First-principles data

1. α-quartz SiO2(0001) with 9.7 geminal silanols per nm², ordered monolayer of the aminosilane C15H35NSi (O-H* + R-SiMe2(NMe2) → O-SiMe2R* + HNMe2, R = undecyl): optB88-vdW on rev-vdW-DF2 geometries (remark: not checked against measurements; a small difference, which magnifies errors) reaction energy per added molecule (on going from 1.95 to 2.44 per nm², negative if favourable) -1.2 eV, reaction energy per added molecule (on going from 2.44 to 3.25 per nm², negative if favourable) -0.5 eV
2. V_O defect in amorphous InGaZnO4 with a low density of 5.24 g/cm³, mean over sites: HISS (remark: a learned potential made the glass; not checked against measurements) transition level below conduction band (+2/0) 0.52 eV, transition level below conduction band (+2/0, after any downhill hop at each charge) 0.35 eV, transition level below conduction band (+2/0, with both charges kept at one site) 0.58 eV
3. ferroelectric orthorhombic HfO2, Ti_Hf center, net spin 1 μB at charge -1 and 2 μB at charge -2: HISS (remark: this method missed its lab check) transition level above valence band (-1/-2) 5.76 eV, transition level below conduction band (-1/-2) 1.21 eV
4. bare (0001) face of ruthenium, H2O adsorbed on a full inhibitor layer of HCOOH (bound by HCOOH → CHO2* + ½ H2; 7.6 per nm²), 1.57 nm² cell: r²SCAN+rVV10 change in the cell's dipole moment on adsorption (positive if its positive end points outward) 0.09 e Å, change in work function on adsorption -0.11 eV, zero-point correction to the adsorption energy 0.15 eV, harmonic entropy of adsorption (250 °C, 1 bar) -169 J/(mol K)